Cd3S2Se [P-4m2] | DFT-PBEsol | hole mass (harmonic mean over directions) 0.244 m_e
monoclinic Ge4 Se1 Sn3 Te6 [C2/m, #12] | DFT-r2SCAN (remark: doubtful: the gap is so narrow that the bands may be inverted) | hole mass (harmonic mean over directions) 0.039 m_e
monoclinic As2 Ba1 Ca3 N2 Zn2 [Pm, #6] | TASK | hole mass (harmonic mean over directions) 0.310 m_e
monoclinic Au2 Ca1 Ge1 S2 Se2 [C2, #5], ε_biax = +1.2% in the (100) plane | rev-vdW-DF2 | hole mass (harmonic mean over directions) 0.623 m_e | energy relative to the unstrained cell 0.828 meV/atom | mean in-plane stress, positive in tension 0.485 GPa
monoclinic C10H2I2O2S2 [C2/c, #15] | r²SCAN+D3(BJ) | hole mass (harmonic mean over directions) 1.743 m_e
tetragonal Be1 Ga2 Te4 [I-4, #82] | GLLB-SC | hole mass (harmonic mean over directions) 0.279 m_e
orthorhombic Mg1 Pb2 S3 [Amm2, #38] | DFT-PBEsol | hole mass (harmonic mean over directions) 0.209 m_e
Te2O2SeS [Pm], -1% biaxial strain in the (001) plane | rev-vdW-DF2 (remark: doubtful: it relaxed to a cell whose proportions differ from the given one's by over 8%) | hole mass (harmonic mean over directions) 0.585 m_e | median energy of the optical transitions 3.318 eV | energy relative to the unstrained cell 1.149 meV/atom | mean in-plane stress, positive in tension -0.908 GPa